Calculated properties

r2SCAN+rVV10 shifted to the HSE06 gap predicts that Cs2TlCaCl5 (cesium thallium calcium chloride) (P4/mmm) has a refractive index in the long-wavelength limit of 1.69, an ε_∞ of 2.86, a real part of the complex refractive index at 589 nm of 1.72, a birefringence in the long-wavelength limit of 0.023, a 589 nm birefringence of 0.022 and an Abbe number of 31.

r2SCAN shifted to the HSE06 gap predicts that La3YTi4O14 (lanthanum yttrium titanium oxide) (R-3m) has a refractive index in the long-wavelength limit of 2.21, an ε_∞ of 4.90, a real part of the complex refractive index at 589 nm of 2.29, a birefringence in the long-wavelength limit of 0.000, a 589 nm birefringence of 0.001 and an Abbe number of 23.